Calculated properties

rev-vdW-DF2 predicts that the reaction Si3H8* → SiH3SiHSiH3* + H* on Si-terminated tetragonal MoSi2(112) precovered with 3.6 (Cp) per nm² (1.65 nm² cell) (remark: this method missed its lab check on clean surfaces' barriers; the layer rearranges into a higher form than its reference, and a lower one may exist; the barrier may be too high, as the path starts above the reactants' lowest state; the search may have missed a lower arrangement of the layer) has an E_a,rev (from separately adsorbed products) of 1.05 eV.

optB88-vdW//rev-vdW-DF2 predicts that CH3CH2OH* → CH3CH2O* + H* on Mo(110) already carrying 8.9 × 10¹⁴ Cl adatoms/cm² (1.12 nm² cell) (remark: the same calculation in rev-vdW-DF2 missed its lab check on clean surfaces' barriers; the layer rearranges into a higher form than its reference, and a lower one may exist) has an E_a,rev (from separately adsorbed products) of 1.35 eV.

RPBE//rev-vdW-DF2 gives HCOOH* → COOH* + H* on Ir(111) at a MeCp precoverage of 1.9 nm⁻² (1.61 nm² cell) an E_a,rev (from separately adsorbed products) of 1.19 eV.

RPBE//rev-vdW-DF2 gives the reaction Si3H8* → SiH3SiHSiH3* + H* on Ni-terminated δ-Ni2Si(100) (axes b < a < c) precovered with 5.7 Cl per nm² (1.05 nm² cell) an E_a,rev (from separately adsorbed products) of 0.68 eV, a transition-state energy referenced to the vapor-phase reactant of 0.30 eV and a ΔΔE_TS (covered − clean, each vs. gas phase) of 2.23 eV.

RPBE//rev-vdW-DF2 predicts that SiH4* dissociation into SiH3* and H* on the Si-terminated (112) surface of tetragonal WSi2 with 18.5 preadsorbed W atoms per nm² (1.24 nm² cell) (remark: an adsorbed state may be short-lived; the surface itself rearranges; the layer rearranges into a higher form than its reference, and a lower one may exist; the layer is metastable; only an estimate, as no saddle converged) has an E_a,rev (from separately adsorbed products) of 1.49 eV.

rev-vdW-DF2 gives HCOOH* dissociation to CHOH* + O* on CH2CHCH2/Ru(0001) with 2.9 CH2CHCH2 species/nm² (1.02 nm² cell) (remark: this method missed its lab check on clean surfaces' barriers; an adsorbed state may be short-lived) an E_a,rev (from separately adsorbed products) of 1.02 eV.

r2SCAN+rVV10//rev-vdW-DF2 predicts that Si3H8* → SiH3SiH2SiH2* + H* on CoSi(100) (Co/Si-terminated) with 0.6 nm⁻² of preadsorbed 1,4-diisopropyl-1,4-diazabutadiene (1.56 nm² cell, iPr-dad: 1,4-diisopropyl-1,4-diazabutadiene) (remark: the same calculation in rev-vdW-DF2 missed its lab check on clean surfaces' barriers; an adsorbed state may be short-lived; the slab's lower magnetic state isn't used) has an E_a,rev (from separately adsorbed products) of 1.16 eV.

RPBE//rev-vdW-DF2 gives Si3H8* dissociation to SiH3SiH2* and SiH3* on the Si-terminated Mo3Si(110) surface at a precoverage of 8.9 Cl nm⁻² (1.35 nm² cell) (remark: the layer rearranges into a higher form than its reference, and a lower one may exist; DFT didn't follow the whole path) an E_a,rev (from separately adsorbed products) of 0.85 eV and a transition-state energy referenced to the vapor-phase reactant of 4.14 eV.

optB88-vdW//rev-vdW-DF2 gives the reaction SiH3Cl* → SiH3* + Cl* on Si-terminated MnP-type RhSi(011) (axes b < a < c) precovered with 4.4 PF3 per nm² (1.58 nm² cell) (remark: the same calculation in rev-vdW-DF2 missed its lab check on clean surfaces' barriers) an E_a,rev (from separately adsorbed products) of 1.71 eV and a transition-state energy referenced to the vapor-phase reactant of 0.99 eV.

optB88-vdW//rev-vdW-DF2 gives SiHCl3* dissociation to SiHCl2* and Cl* on N(CH3)2-precovered (3.7 nm⁻²), Si-terminated C54-TiSi2(111) (1.36 nm² cell) (remark: the same calculation in rev-vdW-DF2 missed its lab check on clean surfaces' barriers; the layer rearranges into a higher form than its reference, and a lower one may exist; the barrier may be too high, as the path starts above the reactants' lowest state; the surface itself rearranges; only an estimate, as no saddle converged) an E_a,rev (from separately adsorbed products) of 1.48 eV.

RPBE//rev-vdW-DF2 gives the conversion of Rh(PF3)* to PF3* and Rh* on the phosphorus-covered (6.0 atoms/nm²) (111) face of rhodium (1.01 nm² cell) (remark: the surface itself rearranges; the barrier may be too high, as the path starts above the reactants' lowest state) an E_a,rev (from separately adsorbed products) of 0.91 eV.

r2SCAN+rVV10//rev-vdW-DF2 gives the reaction Si3H8* → SiH3SiH2* + SiH3* on Si-terminated NiSi2(111) precovered with 1.7 PF3 per nm² (1.15 nm² cell) (remark: the same calculation in rev-vdW-DF2 missed its lab check on clean surfaces' barriers; an adsorbed state may be short-lived; only an estimate, as no saddle converged) an E_a,rev (from separately adsorbed products) of 2.10 eV.

RPBE//rev-vdW-DF2 predicts that the reaction AlH(CH3)2* → AlH(CH3)* + CH3* on Al-terminated Al3Ta(110) precovered with 8.6 CH3O per nm² (1.4 nm² cell) (remark: the surface itself rearranges; the layer rearranges into a lower form than its reference; an adsorbed state may be short-lived; the layer rearranges into a higher form than its reference, and a lower one may exist; the layer has a lower arrangement that the search missed; only an estimate, as no saddle converged) has an E_a,rev (from separately adsorbed products) of 1.15 eV.

rev-vdW-DF2 gives the reaction SiH3CH3* → CH3* + SiH3* on Ru/Si-terminated CsCl-type RuSi(110) precovered with 3.1 PF3 per nm² (0.97 nm² cell) (remark: this method missed its lab check on clean surfaces' barriers; the surface itself rearranges) an E_a,rev (from separately adsorbed products) of 0.68 eV, a transition-state energy referenced to the vapor-phase reactant of -0.10 eV and a ΔΔE_TS (covered − clean, each vs. gas phase) of 0.16 eV.

optB88-vdW//rev-vdW-DF2 gives the reaction H2* → 2 H* on Al-terminated θ-CuAl2(001) precovered with 21.9 H per nm² (1.46 nm² cell) (remark: the same calculation in rev-vdW-DF2 missed its lab check on clean surfaces' barriers; the surface itself rearranges; the layer rearranges into a higher form than its reference, and a lower one may exist) an E_a,rev (from separately adsorbed products) of 0.84 eV, a transition-state energy referenced to the vapor-phase reactant of 1.46 eV and a ΔΔE_TS (covered − clean, each vs. gas phase) of 0.84 eV.

RPBE//rev-vdW-DF2 gives the reaction Si2H6* → 2 SiH3* on Si-terminated NbSi2(10-12) precovered with 13.7 Si per nm² (1.53 nm² cell) (remark: the layer has a lower arrangement that the search missed) an E_a,rev (from separately adsorbed products) of 2.29 eV and a transition-state energy referenced to the vapor-phase reactant of 1.44 eV.

r2SCAN+rVV10//rev-vdW-DF2 gives the reaction SiH3CH3* → SiH2CH3* + H* on Si-terminated IrSi(011) (axes b < a < c) precovered with 8.9 CH3 per nm² (1.57 nm² cell) (remark: the same calculation in rev-vdW-DF2 missed its lab check on clean surfaces' barriers; the layer has a lower arrangement that the search missed; counts from the reactant's rearranged layer; the top may be too high, as its layer is in a higher form than the reactant's) an E_a,rev (from separately adsorbed products) of 3.29 eV and a transition-state energy referenced to the vapor-phase reactant of 1.72 eV.

r2SCAN+rVV10//rev-vdW-DF2 gives the reaction Al(CH3)* → Al* + CH3* on Al/Rh-terminated RhAl(110) precovered with 5.9 Al(CH3) per nm² (1.01 nm² cell) (remark: the same calculation in rev-vdW-DF2 missed its lab check on clean surfaces' barriers; the layer rearranges into a higher form than its reference, and a lower one may exist; the barrier may be too high, as the path starts above the reactants' lowest state; the saddle has no imaginary mode on a rigid slab) an E_a,rev (from separately adsorbed products) of 0.20 eV.

RPBE//rev-vdW-DF2 predicts that the SiH3CH3* → SiH2CH3* + H* elementary reaction on Si-terminated PtSi ((011) facet, axes b < a < c) with an F precoverage of 5.1 per nm² (1.58 nm² cell) has an E_a,rev (from separately adsorbed products) of 0.24 eV.